[DFT (PBEsol)] magnesium monoxide (MgO), (001) slab, about 10 Å thick, with Ge for the outermost Mg: average nearest-neighbor distance = 2.070 angstrom, thickness between the outermost atoms = 9.115 angstrom, distance from a substituted site to the nearest host atom in the film = 2.160 angstrom